DFT results

At the PBEsol on HSE06 geometries level, substitutional technetium on the aluminum site (TcAl) in 2H-aluminum nitride (charge +1, spin 1/2, about Cs symmetry, nucleus: Tc with 4 N at 1.90 to 2.07 Å, part of the defect and with the most spin) shows a site spin magnetisation (Voronoi-cell integration) of 0.722 electrons.
At the PBEsol on HSE06 geometries level, substitutional silicon on the hafnium site complexed with substitutional silicon on the hafnium site (SiHf–SiHf) in ferroelectric orthorhombic hafnium oxide (charge -1, spin 1/2, about C1 symmetry, nucleus: Hf with 7 O at 2.05 to 2.68 Å, 3.24 Å from the atom with the most spin) (remark: this charge is never the stable one; the electron may be partly the host's own) shows a site spin magnetisation (Voronoi-cell integration) of 0.007 electrons.
According to DD-PBE0 on HSE06 geometries, a chromium substitutional (CrGe) in diamond-cubic germanium (at the measured lattice, charge -1, spin 3/2, about C3v symmetry, nucleus: Ge with 4 Ge at 2.43 to 2.46 Å, 3.96 Å from the atom with the most spin, mean of 3 alike) (remark: may be spin-contaminated; sensitive to the k-mesh) has a site spin magnetisation (Voronoi-cell integration) of 0.000 electrons.
At the DD-PBE0 on HSE06 geometries level, F on O's site next to Zr on Y's site in cubic Y2O3 in Ia-3 (charge +1, spin 1/2, on the Y site with 6 O at a mean 2.28 Å, about C1 symmetry, nucleus: Zr with 5 O at 2.06 to 2.25 Å, part of the defect and with the most spin) shows a site spin magnetisation (Voronoi-cell integration) of 0.470 electrons.
According to PBEsol on HSE06 geometries, substitutional tantalum on the silicon site (TaSi) in 4H-silicon carbide (4H polytype, charge -1, spin 1, on the quasi-cubic site of Si, about C3v symmetry, nucleus: Si with 4 C at 1.84 to 1.92 Å, 2.89 Å from the atom with the most spin, mean of 3 alike) has a site spin magnetisation (Voronoi-cell integration) of 0.060 electrons.
At the HSE06 hybrid DFT level, a boron substitutional complexed with a tellurium substitutional (BSi–TeSi) in diamond cubic silicon in Fd$\bar{3}$m (charge 0, spin 1/2, about Cs symmetry, nucleus: Si with 4 Si at 2.36 Å, 4.5 Å from the atom with the most spin) (remark: the cell is far too small for this state; sensitive to the k-mesh) shows a site spin magnetisation (Voronoi-cell integration) of 0.002 electrons and a net s-electron spin within the atom's projector augmented-wave sphere of 0.002 electrons.
According to r2SCAN on HSE06 geometries, substitutional fluorine on the oxygen site complexed with substitutional hafnium on the lanthanum site (FO–HfLa) in hexagonal lanthanum oxide in P$\bar{3}$m1 (charge -1, spin 1/2, on the O site with 6 La at a mean 2.73 Å, about C1 symmetry, nucleus: La with 7 O at 2.30 to 2.90 Å, 3.7 Å from the atom with the most spin) (remark: the cell is far too small for this state) has a site spin magnetisation (Voronoi-cell integration) of 0.090 electrons.
According to PBEsol on HSE06 geometries, substitutional vanadium on the silicon site in beta-silicon nitride (charge 0, spin 1/2, about Cs symmetry, nucleus: V with 4 N at 1.84 to 1.87 Å, part of the defect and with the most spin) has a site spin magnetisation (Voronoi-cell integration) of 0.905 electrons.
According to HSE06 hybrid DFT, substitutional aluminum on the hafnium site complexed with substitutional yttrium on the zirconium site (AlHf–YZr) in HZO (HfZrO$_{4}$) in Pc (polar orthorhombic phase, Hf and Zr in alternate (001) planes, charge -1, spin 1/2, about C1 symmetry, nucleus: Hf with 7 O at 2.03 to 2.28 Å, 4.63 Å from the atom with the most spin) (remark: this charge is never the stable one) has a site spin magnetisation (Voronoi-cell integration) of 0.001 electrons.
At the DD-PBE0 on HSE06 geometries level, Ga on P's site in zinc-blende GaP in F-43m (charge +1, spin 3/2, about Td symmetry, nucleus: Ga with 4 P at 2.35 to 2.37 Å, 5.97 Å from the atom with the most spin, mean of 12 alike) (remark: the ground state is unsure) shows a site spin magnetisation (Voronoi-cell integration) of 0.018 electrons.
According to r2SCAN on HSE06 geometries, substitutional chromium on the gallium site (CrGa) in zinc-blende gallium arsenide (charge 0, spin 3/2, about C3v symmetry, nucleus: As with 4 Ga at 2.45 to 2.46 Å, 6.18 Å from the atom with the most spin, mean of 6 alike) has a site spin magnetisation (Voronoi-cell integration) of -0.016 electrons.
According to HSE06 hybrid DFT, substitutional carbon on the nitrogen site complexed with substitutional carbon on the nitrogen site (CN–CN) in sinoite (disilicon dinitride oxide) (charge 0, spin 1, about C1 symmetry, nucleus: Si with 1 O at 1.62 Å, 1 N at 1.72 Å and 2 C at 1.81 to 1.82 Å, 1.82 Å from the atom with the most spin) has a site spin magnetisation (Voronoi-cell integration) of 0.032 electrons, a net s-electron spin within the atom's projector augmented-wave sphere of -0.007 electrons, a p contribution to the site's PAW-sphere spin magnetisation of -0.012 electrons and a d contribution to the site's PAW-sphere spin magnetisation of 0.020 electrons.
According to PBEsol on HSE06 geometries, substitutional nickel on the hafnium site (NiHf) in tetragonal hafnium silicate (HfSiO$_{4}$) in I4$_{1}$/amd (charge -2, spin 1, about C2v symmetry, nucleus: Ni with 6 O at 2.07 to 2.20 Å, part of the defect and with the most spin) has a site spin magnetisation (Voronoi-cell integration) of 1.655 electrons.
At the PBEsol on HSE06 geometries level, Co on Sn's site in rutile SnO2 in P42/mnm (charge 0, spin 1/2, about D2h symmetry, nucleus: Sn with 6 O at 2.06 to 2.07 Å, 5.85 Å from the atom with the most spin, mean of 4 alike) shows a site spin magnetisation (Voronoi-cell integration) of 0.000 electrons.
According to r2SCAN on HSE06 geometries, a nickel substitutional (NiC) in diamond (carbon) (charge +1, spin 1/2, about C2v symmetry, nucleus: C with 3 C at 1.47 to 1.52 Å and 1 Ni at 1.75 Å, 1.75 Å from the atom with the most spin, mean of 2 alike) has a site spin magnetisation (Voronoi-cell integration) of 0.219 electrons.
According to PBEsol on HSE06 geometries, substitutional scandium on the zirconium site complexed with substitutional titanium on the zirconium site (ScZr–TiZr) in monoclinic zirconia (charge 0, spin 1/2, about C1 symmetry, nucleus: Ti with 7 O at 1.81 to 2.44 Å, part of the defect, 4.21 Å from the atom with the most spin) (remark: a lower, rearranged state exists) has a site spin magnetisation (Voronoi-cell integration) of -0.002 electrons.
According to HSE06 hybrid DFT, a fluorine interstitial complexed with an oxygen interstitial (F$_{i}$–O$_{i}$) in zinc-blende SiGe in F$\bar{4}$3m (an ordered alloy, charge 0, spin 1/2, about Cs symmetry, nucleus: F with 1 Si at 1.69 Å, part of the defect, 4.48 Å from the atom with the most spin) (remark: this charge is never the stable one; sensitive to the k-mesh) has a site spin magnetisation (Voronoi-cell integration) of 0.010 electrons and a p contribution to the site's PAW-sphere spin magnetisation of 0.007 electrons.
According to r2SCAN on HSE06 geometries, P on Si's site next to Zr on Si's site in α-quartz SiO2 in P3221 (charge 0, spin 1/2, about C1 symmetry, nucleus: Si with 4 O at 1.60 to 1.63 Å, 3.0 Å from the atom with the most spin) (remark: this charge is never the stable one) has a site spin magnetisation (Voronoi-cell integration) of 0.004 electrons.